formula & symmetry & functional & result \\
\hline
VFeRuAl & F-43m, cubic & HSE06 & calculated min. direct gap 1.04 eV; calculated band gap including spin-orbit coupling 0.71 eV; calculated smallest direct gap including spin–orbit coupling (SOC) 1.00 eV \\
Cs₂V₂O₅ & C2/m, monoclinic & HSE06 & calculated min. direct gap 3.30 eV \\
ordered RbI₀.₂₅Cl₀.₇₅ & I4/mmm, tetragonal & HSE06 & calculated min. direct gap 5.47 eV; calculated band gap including spin-orbit coupling 5.15 eV; calculated smallest direct gap including spin–orbit coupling (SOC) 5.17 eV \\
TiNb₃O₂Cl₇ & C2/c, monoclinic & HSE06 & calculated min. direct gap 1.85 eV \\